- HfIr3B4 (space group P63/m): GGA-PBEsol density 15.42 g/cm³, states at Fermi level 0.32 per eV per atom
- rhombohedral SrSn₃S₄ (space group R3): r²SCAN+rVV10 density 4.50 g/cm³, cohesive energy 4.07 eV/atom